[r²SCAN+rVV10] fluorinated (001) surface of monoclinic HfO₂ with a bridging F coverage of 7.6 nm⁻², Cl atom (bonded to Hf of the surface) of reacted HCl (split into Cl (on Hf) and H (on O)), at a coverage of 0.95/nm² (remark: one of several forms of this termination; the surface is metastable, as it has a lower form; other products may be lower): adsorbate–substrate bond distance d(Cl–Hf) = 2.44 Å, vertical offset Δz from the highest non-H atom of the pre-adsorption surface = 1.2 Å